Simulation summary

| Crystal | Space group | System | measured | Theory | Remark | Result |
|---|---|---|---|---|---|---|
| MgScS₂ | R3̄m | - | - | HISS | - | wavenumber of the lowest-lying optical phonon at the Brillouin zone centre (negative if imaginary) 205.5 cm^-1 |
| NaScMnCl6 | P312 | - | - | DFT-LDA | - | max. atomic spin moment m_s 4.290 Bohr magnetons |
| Al4CO4 | Cmc21 | -0.5% biaxial strain in the (001) plane | - | DFT-LDA | - | energy difference ΔE with respect to the unstrained lattice 0.474 meV/atom; average in-plane stress (tensile positive) -1.259 GPa |
| PtTa₂S₄Se₂ | C2/m | - | - | r2SCAN+D3(BJ) | - | wavenumber of the lowest-lying optical phonon at the Brillouin zone centre (negative if imaginary) 59.87 cm^-1 |
| ordered Hg₀.₂₅Zn₀.₇₅Te | P3m1 | - | - | TASK | - | average electron effective mass 0.12 mₑ |
| ordered InP₀.₂₅As₀.₇₅ | P3m1 | - | - | PET-OMat-S (machine-learned potential) | - | second-order elastic constant C44 22.58 GPa; Poisson's ratio (Voigt–Reuss–Hill average) 0.276; empirically predicted hardness H_V 3.948 GPa; polycrystalline longitudinal sound velocity 4.051 km/s; isotropic aggregate V_S 2.255 km/s; elastic-constant Debye temperature T_D 243.7 K |
| RbRhO2 | R-3m | - | - | PBEsol+DMFT | - | largest persistent d-electron local moment in the paramagnet 0.036 Bohr magnetons; instantaneous d-shell moment (maximum over sites) 1.023 Bohr magnetons |
| CaLaAsTe | R3m | lattice fixed to that of CaLaAsSe | - | DFT (PBEsol) | - | wavenumber of the lowest-lying optical phonon at the Brillouin zone centre (negative if imaginary) 112.3 cm^-1 |
| GaB2AlN3As | Pm | - | - | SCAN | doubtful: the gap is so narrow that the bands may be inverted | average electron effective mass 0.28 mₑ |
| ordered ZrMo₀.₅W₀.₅Ge₂Si₂ | C222 | - | - | HSE06 hybrid DFT | without LO-TO splitting | maximum zone-center phonon frequency (no LO-TO splitting) 413 cm^-1 |
| ScZr₂N₂ | Immm | - | - | r2SCAN meta-GGA | - | electronic DOS in a window of about ±0.2 eV centered on the Fermi energy 0.532 states/eV per atom; ħω_p (directional average) 4.301 eV; ρ × λ (directional average) 12.43 10⁻¹⁶ Ω m² |
| Ni6Ga4AlTl | I4/mmm | - | - | DFT (PBEsol) | - | atomic volume 12.6 Å3/atom |
| SrGaB₂O₆ | R3̄ | +0.5% (0001) biaxial strain | - | DFT (PBEsol) | - | atomic volume 11.3 Å3/atom |
| V₄C₃ | Cmmm | - | - | HSE06 hybrid DFT | - | calculated E_gap 0.00 eV |
| Cu2TeBr6 | R-3 | - | - | rVV10 | without LO-TO splitting | maximum zone-center phonon frequency (no LO-TO splitting) 193 cm^-1 |
| ordered Sn₀.₅Si₀.₅As | I4̄2d | - | - | DFT-LDA | without LO-TO splitting | maximum zone-center phonon frequency (no LO-TO splitting) 396 cm^-1 |
| ordered Hf₀.₅ZrTi₀.₅N | Pm | - | - | DFT (PBEsol) | without LO-TO splitting | maximum zone-center phonon frequency (no LO-TO splitting) 575 cm^-1 |
| Ti₅S₄ | I4/m | - | - | PET-OMat-S (machine-learned potential) | - | wavenumber of the lowest-lying optical phonon at the Brillouin zone centre (negative if imaginary) 130.6 cm^-1 |
| TaMoSe₂Te₂ | P3m1 | +0.8% (0001) biaxial strain | - | rVV10 | without LO-TO splitting | maximum zone-center phonon frequency (no LO-TO splitting) 288 cm^-1 |
| MgGeN₂ | R3̄m | - | - | PET-MAD-S 1.6 (machine-learned potential) | doubtful: the cell is unstable against strain in DFT | bulk modulus K 89 GPa |
| Fe₂In₃ | P3̄m1 | - | - | PBEsol+SOC | - | electronic DOS in a window of about ±0.2 eV centered on the Fermi energy 0.486 states/eV per atom; max. atomic spin moment m_s 2.309 Bohr magnetons; max. abs. orbital moment on a single atom 0.104 Bohr magnetons |
| A15 Ta₃Au | - | +1% [001] uniaxial strain, lateral dimensions fixed | unstrained Ta3Au (A15, Pm-3n): band gap = 0 eV (a metal, no gap) | HSE06 hybrid DFT | - | calculated E_gap 0.00 eV |
| Ba₂AuP | Fm3̄m | -0.75% (111) biaxial strain | - | HISS+SOC | - | calculated E_gap 1.05 eV |
| RuPd₂NiGe₂ | P4̄m2 | - | - | DFT (PBEsol) | - | bulk modulus K 187 GPa |
| SrAg₂GeS₄ | I222 | - | - | DFT (PBEsol) | - | wavenumber of the lowest-lying optical phonon at the Brillouin zone centre (negative if imaginary) 50.09 cm^-1; lattice thermal conductivity (κ_xx + κ_yy + κ_zz)/3 at 300 K 0.692 W m⁻¹ K⁻¹; average lattice thermal conductivity of the isotopically pure crystal at 300 K 0.694 W m⁻¹ K⁻¹ |
| Rh₂NiCu₄ | I4/mmm | - | - | HSE06 hybrid DFT | doubtful: the cell isn't fully relaxed | enthalpy of formation 0.18 eV per atom |
| YAlOSe₂ | P4/nmm | - | - | r2SCAN meta-GGA | - | calculated E_gap 1.69 eV |
| ordered Ba₂Zn₂Si₀.₅Ge₀.₅Pb | Imm2 | - | - | optB88-vdW | - | electronic DOS in a window of about ±0.4 eV centered on the Fermi energy 0.404 states/eV per atom |
| Pb2HgSTe2 | Imm2 | - | - | MACE-MPA-0 (machine-learned potential) | - | atomic volume 32.1 Å3/atom |
| TiGeSi | P4/mmm | - | - | r2SCAN meta-GGA | - | c-axis resistivity–mean free path product 9.738 10⁻¹⁶ Ω m² |
| RhPdO2 | R-3m | - | - | rev-vdW-DF2 | - | electronic DOS in a window of about ±0.2 eV centered on the Fermi energy 0.173 states/eV per atom; average v_F 5.115 10⁵ m/s |
| V₄In₂CO | P3̄m1 | - | - | PET-OMat-S (machine-learned potential) | doubtful: it relaxed to a cell whose proportions differ from the given one's by over 8% | atomic volume 14.6 Å3/atom |